DFT results

Task: estimate the DFT-PBEsol result for In2NP (P-4m2).
Answer: bulk elastic modulus 91 GPa

Q: What does SevenNet-l3i5 (machine-learned potential) give for the hafnium titanium tantalum nitride HfTiTaN3 (P3m1)?
A: The bulk elastic modulus is 271 GPa.